First-principles data

- rhombohedral ordered In0.6Al0.4As0.6P0.4 (R3m, no. 160): PBE mean atomic volume 26 Å³ per atom